Computed values

DFT-r2SCAN predicts that ordered Y2Mg0.5Zn2.5 (P4/mmm, #123) has a d_NN(Mg–Zn) of 2.90 angstrom and a d_NN(Y–Zn) of 3.06 angstrom.

r2SCAN+rVV10 gives C8H17BrN2 (P2_1, #4) a m_e*[010] of 1.1 m_0, a m_e* at 4° from a of 1.9 m_0 and a m_e* at 4° from the ab-plane normal of 12 m_0.

DFT-r2SCAN gives the calcium magnesium oxide Ca2MgO3 (P-3m1, #164) a B/G of 1.55, a v_l of 8.34 km s⁻¹, a transverse sound velocity of 4.91 km s⁻¹, a v_m of 5.44 km s⁻¹, a Debye characteristic temperature of 703 K and a minimum lattice thermal conductivity of 1.9 W/m·K.

DFT-r2SCAN gives ordered In0.5Ga0.5Sn3 (P4/mmm, #123) an energy width ΔE of the hyperbolic window of 0.00 eV and a ⟨ε_2^inter⟩ (800–2500 nm) of 55.

DFT-r2SCAN predicts that the lead platinum oxide PbPt2O4 (P-1, #2) has a Fermi-level density of states g(E_F) in the presence of SOC of 0.33 per eV per atom.

DFT-r2SCAN gives the calcium zinc molybdenum oxide Ca2ZnMoO6 (P2_1/c, #14) a convex hull distance ΔE_hull of 33 meV per atom, a cohesive energy (E_coh) of 5.42 eV/atom and a mass density of 4.84 g/cm³.

DFT-r2SCAN predicts that Sc6UO12 (R-3) has a single-crystal elastic constant C11 of 262 GPa, a single-crystal elastic constant C12 of 139 GPa, a single-crystal elastic constant C13 of 109 GPa, a single-crystal elastic constant C33 of 284 GPa, a single-crystal elastic constant C44 of 84.5 GPa and a single-crystal elastic constant C14 of -24.0 GPa.

DFT-r2SCAN predicts that K2SiO2(NH2)2 (P2_1/c, #14) has a hole effective mass at 11° from [101] of 12 m_0, a hole mass along the b-axis of 17 m_0 and a hole effective mass at 4° from [10−1] of 23 m_0.

r2SCAN+U predicts that the thallium chromium tungsten oxide TlCrWO6 (P312, #149) has a volume of 12 Å³ per atom.

DFT-HSE06 gives TlMnSeF2 (P4/mmm, #123) a computed E_g of 0.0 eV.

DFT-HSE06 gives ReOBr4 (I4/m, #87) a computed smallest direct gap of 0.71 eV.

DFT-r2SCAN predicts that the sodium lithium copper chloride NaLiCu2Cl4 (I-42m, #121) has a number of electrons in occupied 3d states per Cu atom of 9.9, an occupied Cu 3d band centre relative to the VBM of -0.65 eV, a number of electrons in occupied 3p states per Cl atom of 5.7 and an occupied Cl 3p band centre relative to the VBM of -4.45 eV.